Calculated properties

Q: What does HSE06@PBE give for β-germanium(IV) nitride [P63/m, hexagonal]?
A: The theoretical lowest direct band-gap energy E_dir is 3.421 eV.

Task: estimate the DFT-PBEsol result for InAl2GaO6 [R3, rhombohedral].
Answer: density 5.654 g/cm3, avg. NN distance rNN 1.922 Å, a-axis lattice constant 5.035 Å, lattice parameter c 13.43 Å, mean bond length at the Al site for 6-fold coordination 1.942 Å and mean bond length at the Ga site for 6-fold coordination 2.009 Å